With PET-MAD-S 1.6 (machine-learned potential), we obtain for Ag₉AuIn₂ in Cmmm, no. 65 a lowest optical phonon frequency at Γ (imaginary shown as negative) of 42.45 1/cm.